DFT results

La4BiAs2Te [P2/m] by DFT (PBEsol) -> mean density of states in a window of roughly ±0.4 eV centred on E<sub>F</sub> 0.342 states/eV per atom
trigonal CoNiCu<sub>2</sub> intermetallic [P3m1], Ga<sub>Ni</sub> defect (next to 3 Co, 3 Cu and 6 Ni), with 25% gallium by vdW-DF-cx -> mean density of states in a window of roughly ±0.4 eV centred on E<sub>F</sub> 0.766 states/eV per atom, near-E<sub>F</sub> spin polarization -29.20 %, net magnetic moment of the simulation cell (spin only) 6.555 μB, maximum site-projected spin moment 1.648 μB
hexagonal lanthanum lead antimonide (La<sub>5</sub>Pb<sub>3</sub>Sb) [P6<sub>3</sub>/mcm], V<sub>Pb</sub><sup>0</sup> defect, 36-atom supercell by DFT-LDA -> mean density of states in a window of roughly ±0.4 eV centred on E<sub>F</sub> 0.892 states/eV per atom
hexagonal Sc<sub>6</sub>RuBi<sub>2</sub> intermetallic [P-62m], Ru<sub>Bi</sub><sup>0</sup> defect, 27-atom supercell by r2SCAN meta-GGA -> mean density of states in a window of roughly ±0.4 eV centred on E<sub>F</sub> 0.895 states/eV per atom
cubic barium magnesium ruthenium oxide (Ba<sub>2</sub>MgRuO<sub>6</sub>) [Fm-3m] by r2SCAN meta-GGA (remark: not the ground state) -> mean density of states in a window of roughly ±0.4 eV centred on E<sub>F</sub> 0.330 states/eV per atom, near-E<sub>F</sub> spin polarization 96.00 %, maximum site-projected spin moment 1.184 μB
tetragonal lanthanum zinc oxide (La<sub>2</sub>ZnO<sub>2</sub>) [I4/mmm] by DFT (PBEsol) -> mean density of states in a window of roughly ±0.4 eV centred on E<sub>F</sub> 0.572 states/eV per atom
trigonal barium hafnium bismuth oxide (Ba<sub>3</sub>Hf<sub>2</sub>BiO<sub>9</sub>) [P-3] by HSE06 hybrid DFT (remark: doubtful: the average over energy may be far from the value at the Fermi level itself, and can even change the other way) -> mean density of states in a window of roughly ±0.4 eV centred on E<sub>F</sub> 0.181 states/eV per atom
tetragonal Au<sub>2</sub>AgAl intermetallic [P4/mmm], Al<sub>Au</sub><sup>0</sup> defect, 32-atom supercell by DFT (PBEsol) -> mean density of states in a window of roughly ±0.4 eV centred on E<sub>F</sub> 0.285 states/eV per atom